r2SCAN run on tetragonal La2Rh4PdSn3 in P-4m2 finished: electrons per atom (filled shells, La 5d) = 2.0, band centre from the Fermi level (filled shells, La 5d) = -2.54 eV, electrons per atom (filled shells, La 4f) = 0.2, band centre from the Fermi level (filled shells, La 4f) = -1.77 eV, electrons per atom (filled shells, Rh 4d) = 8.4, band centre from the Fermi level (filled shells, Rh 4d) = -2.23 eV
HSE06 run on CsAuThTe3 in Cmcm finished: theoretical least direct gap = 1.58 eV, theoretical band gap with spin-orbit coupling = 1.44 eV, theoretical least direct gap with spin-orbit coupling = 1.45 eV
r2SCAN run on tetragonal La2MgZn3Ga4 in P-4m2 finished: field gradient Vzz (La) = 6.89 ×10²¹ V/m², field gradient's asymmetry (La) = 0.40, quadrupole coupling size (La) = 34.3 MHz, highest NQR line (La) = 7.23 MHz, field gradient Vzz (Mg) = -1.00 ×10²¹ V/m², field gradient's asymmetry (Mg) = 0.00
r2SCAN run on rhombohedral RbReF6 in R-3m finished: electron density of states mass = 4.3 m_e, effective density of conduction states at 300 K = 2.2e+20 per cm³, distance to the next conduction band of its spin = 4.56 eV, distance to the conduction bottom of the other spin = 0.82 eV, hole mass = 26 m_e, hole density of states mass = 11 m_e